Calculated properties

Zr2CrMnFe2 (space group Cmcm) was studied in PET-OMat-S (machine-learned potential), where its volume equals 14.5 Å³ per atom. Au6CdAs (space group Pmm2) was studied in PBEsol+D3(BJ), where its density of states within about 0.2 eV of the Fermi level equals 0.277 states/eV per atom. CdK2GeTe4 (space group I-42m) was studied in SCAN, where its mean electron effective mass equals 0.35 electron masses. ordered AlAs0.8Sb0.2 (space group I-4) was studied in DFT (r2SCAN), where its volume equals 24.1 Å³ per atom. Experiment gives InSc3 (P63/mmc) a Debye temperature of 343 K (from elastic constants, sound velocity). L12 InSc3 was studied in DFT (r2SCAN), where its elastic constant C44 equals 43.91 GPa, its Poisson's ratio (Hill average) equals 0.276, its longitudinal speed of sound in a polycrystal equals 4.927 km/s, its transverse speed of sound in a polycrystal equals 2.742 km/s and its elastic Debye temperature equals 318.9 K. Within r²SCAN+SOC, Ti3Si5Ge (space group C2) is found to have a formation energy of -0.48 eV per atom. Within HSE06+D3, C16H11N3 (space group P-1) (at 4 gigapascals) (remark: doubtful) is found to have a mean electron effective mass of 3.61 electron masses. Within DFT (PBEsol), Ca2BO3F (space group R-3c) is found to have a lowest optical phonon at the zone centre (negative if imaginary) of 22.05 cm⁻¹. Within DFT (PBEsol), CsEuTe2 (space group P63/mmc) (+1.2% uniaxial strain along [0001]) is found to have a density of states within about 0.2 eV of the Fermi level of 1.358 states/eV per atom, a spin polarisation near the Fermi level of 82.03 %, a largest spin moment on one atom of 6.352 μB, an energy relative to the unstrained cell of 0.460 meV/atom and a uniaxial stress, positive in tension of 0.305 GPa. Within hybrid DFT (HSE06), Ga4AlAs3Sb2 (space group Imm2) (at 0.5 GPa) is found to have a calculated band gap of 1.01 eV. NaPb2F5 (space group I4/mmm) was studied in r²SCAN+rVV10, where its hole mass (harmonic mean over directions) equals 2.141 m_e. Ti2BaO5 (space group Pnma) (under biaxial strain of +1.5% in the (100) plane, other dimensions fixed) was studied in MACE-MPA-0 (machine-learned potential), where its energy relative to the unstrained cell equals 4.637 meV/atom and its mean in-plane stress, positive in tension equals 3.237 GPa.